First-principles data

MgCuO2 in Pm by TPSS => calculated band gap 0.00 eV